First-principles data

Crystal; System; Method; Remark; C_Q (e²qQ/h) of ²H [MHz]; Electric-field-gradient (EFG) asymmetry η
amorphous InGaZnO4 (cooled at 270 K/ps); "H atom (neighbours Zn at 1.72 Å (which has 3 O), In at 1.95 Å (4 O); nearest O at 2.62 and 2.63 Å) at an O vacancy holding one H (charge +1; as H on metal; the missing O was bonded to 2 In and 1 Zn; nearest metals Zn at 1.9 Å, In at 2.1 Å, In at 2.3 Å, Ga at 3.2 Å and Ga at 3.3 Å)"; LAK on r2SCAN geometries; "such values missed their lab check, which had only other elements; a learned potential made the glass"; 0.058; 0.14